Calculated properties

formula & system & theory & remark & result \\
\hline
Cl in place of one Si atom 5.1 Å below the Si-terminated C49-TiSi2(021) surface & axes a < c < b & RPBE on rescaled rev-vdW-DF2 geometries & the same calculation in rev-vdW-DF2 missed its lab check on pure metals; the real surface would probably be partly covered by its own adatoms & Cl_Si defect formation energy with chemical potentials fixed by gas-phase HCl minus ½ H$_{2}$ for Cl and the elemental solid for Si 3.19 eV \\
one substitutional boron atom on the molybdenum sublattice 4.6 Å below the hexagonal MoSi$_{2}$(10$\bar{1}$1) surface terminated by silicon & B relaxes off the site & BEEF-vdW on rescaled rev-vdW-DF2 geometries & the same calculation in rev-vdW-DF2 missed its lab check on pure metals; metastable, as the impurity lies lower away from the site & substitutional impurity formation energy (μ_B set by gaseous BH$_{3}$ minus 3/2 H$_{2}$, μ_Mo by bulk solid Mo) 3.85 eV \\
Rh(110) with one top-layer Rh atom replaced by Cu & - & r2SCAN+rVV10 on rescaled rev-vdW-DF2 geometries & the same calculation in rev-vdW-DF2 missed its lab check on pure metals & formation energy of substitutional Cu on the Rh site (referenced to the elemental solids) -0.28 eV; segregation energy E$_{seg}$ with respect to the same type of site at a depth of 5.2 Å (negative if this site is favoured) -0.54 eV \\